First-principles data

Q: What does SevenNet-l3i5+D3(BJ) (machine-learned potential) give for a sheet of HfZrN2Cl2 in R3m (2 layers)?
A: The cleavage energy is 0.32 J/m².

Task: estimate the PW91 result for a (100) slab of magnesium zinc oxide MgZnO<sub>2</sub> in Pmn2<sub>1</sub> (6.5 Å film).
Answer: ionization potential 5.72 eV

Q: What does r2SCAN meta-GGA give for the (110) surface of chalcopyrite AgGaSe2 in I-42d (6.3 Å film)?
A: The electron affinity is 4.04 eV.

Q: What does DFT (PBEsol) give for a (010) slab of NbWGe<sub>2</sub>Si<sub>2</sub> in Amm2 (9.4 Å film)?
A: The work function is 4.29 eV.

Q: What does PET-OMAD-S (machine-learned potential) give for neutral Vac<sub>Ir</sub> in iridium platinum silicide IrPtSi<sub>2</sub> in P2<sub>1</sub>/m (32-atom cell, from the pure elements)?
A: The formation energy is 2.14 eV.

Task: estimate the DFT (PBE) result for the hafnium zirconium niobium nitride HfZrNbN<sub>3</sub> in C2.
Answer: lattice constant a 5.514 Å, lattice constant b 9.643 Å and lattice constant c 3.191 Å

Task: estimate the r2SCAN meta-GGA result for a (001) slab of lanthanum nickel silicide LaNiSi<sub>2</sub> in Cmcm (8.2 Å film).
Answer: mean distance to the nearest neighbour 2.517 Å, distance between the film's outermost nuclei 6.350 Å and shortest distance between two atoms 2.256 Å

Q: What does DFT (PBEsol) give for neutral Vac<sub>Cu</sub> in intermetallic Al<sub>2</sub>Cu in P-3m1 (27-atom cell)?
A: The density of states within about 0.4 eV of the Fermi level is 0.288 states/eV per atom.

Task: estimate the DFT (PBE) result for Sc<sub>Hf</sub> in D023 hafnium trialuminide (1 in 10) (remark: doubtful: it includes the strain energy of another functional's geometry).
Answer: substitution energy -0.18 eV

Q: What does DFT (PBE) give for a (001) slab of cubic tin dioxide in Pa-3 (5.2 Å film)?
A: The mean distance to the nearest neighbour is 2.030 Å, the distance between the film's outermost nuclei is 4.256 Å and the shortest distance between two atoms is 1.990 Å.

Q: What does DFT (PBE) give for the (110) surface of FeCo3 in Pmmm (6.0 Å film)?
A: The density of states within about 0.2 eV of the Fermi level is 0.946 states/eV per atom, the spin polarisation near the Fermi level is -65.68 % and the largest spin moment on one atom is 2.612 μB.

Task: estimate the DFT (PBE) result for a (11-20) slab of Sc<sub>2</sub>CSe in R3m (11.4 Å film).
Answer: mean distance to the nearest neighbour 2.250 Å, distance between the film's outermost nuclei 9.510 Å and shortest distance between two atoms 2.047 Å

Q: What does DFT (PBEsol) give for a (100) slab of lead tin oxide PbSn<sub>3</sub>O<sub>8</sub> in Cmmm (3.4 Å film) (remark: doubtful)?
A: The work function is 6.22 eV.

Q: What does r2SCAN meta-GGA give for the (100) surface of rutile GeO2 in P42/mnm (8.9 Å film)?
A: The electron affinity is 5.83 eV.

Q: What does SevenNet-l3i5 (machine-learned potential) give for the manganese nickel telluride MnNiTe<sub>2</sub> in R-3m (remark: without LO-TO splitting)?
A: The highest zone-center phonon frequency is 209 cm⁻¹.

Task: estimate the r2SCAN meta-GGA result for intermetallic SrAu<sub>5</sub> in P6/mmm.
Answer: density of states within about 0.4 eV of the Fermi level 0.333 states/eV per atom